Computed values

compound  symmetry  method  remark  magnetic moment per atom [μB/atom]
triclinic cesium sulfide Cs$_3$S$_5$  P1  r²SCAN+rVV10  -  0.00
cubic titanium manganese iridium silicide TiMnIrSi  F$\bar{4}$3m  r²SCAN  -  0.00
rhombohedral ZnTl$_2$SiO$_4$  R3  r²SCAN  -  0.00
cubic intermetallic Lu$_2$PdAg  Fm$\bar{3}$m  GGA-PBEsol  -  0.00
NaSi(CN2)N  Pbca  r²SCAN  -  0.00
orthorhombic calcium silver antimonide CaAgSb  Pnma  GGA-PBE  -  0.00
orthorhombic thallium lead iodide TlPbI$_3$  Cmcm  r²SCAN+rVV10  -  0.00
rhombohedral terbium tantalum carbide TbTaC$_2$  R$\bar{3}$m  r²SCAN  4f moments left out  0.00
rock-salt LaN  Fm-3m  r²SCAN+rVV10  -  0.00
UAu2Pb  I4/mmm  r²SCAN  -  0.00
cubic antiperovskite Li$_3$OCl  -  r²SCAN  -  0.00
orthorhombic sodium barium hydride Na$_3$BaH$_5$  Cmcm  r²SCAN  -  0.00
monoclinic cesium protactinium fluoride Cs$_2$PaF$_7$  C2/c  r²SCAN  -  0.00
MgCu2-type Pd$_2$Ba  -  r²SCAN+rVV10  -  0.00
trigonal ZrH$_2$P$_2$O$_6$  P$\bar{3}$  r²SCAN+rVV10  -  0.00
hexagonal lanthanum gold silicide LaAuSi  P6$_3$/mmc  GGA-PBE  -  0.00
NbS3-V  P21/m  GGA-PBE  -  0.00
hexagonal barium aluminum silicide BaAlSi  P6$_3$/mmc  GGA-PBE  -  0.00
rhombohedral BiB$_3$O$_6$  R$\bar{3}$  r²SCAN  -  0.00
C15 Ir$_2$Sr  -  r²SCAN  -  0.17
orthorhombic Fe$_2$LuSiC  Cmcm  r²SCAN  -  0.00
tetragonal PdSiI$_4$  I$\bar{4}$  r²SCAN+rVV10  -  0.00
tetragonal intermetallic Pd$_4$Hg  I4/m  r²SCAN  the magnetic order is undecided  0.08
monoclinic In$_2$LiS$_3$I  Cm  r²SCAN+rVV10  -  0.00